In₂Sb₂Te₅Se, atomically thin sheet
functional: PET-OMat-S (machine-learned potential)
mixing energy relative to isostructural InSbSe₃ and InSbTe₃ sheets: 1.746 meV atom⁻¹

InSbTeSe₂, atomically thin sheet
functional: PBEsol
mixing energy relative to isostructural InSbSe₃ and InSbTe₃ sheets: 3.150 meV atom⁻¹

InSbTe₂Se, atomically thin sheet
functional: PET-OMat-S (machine-learned potential)
mixing energy relative to isostructural InSbSe₃ and InSbTe₃ sheets: 2.954 meV atom⁻¹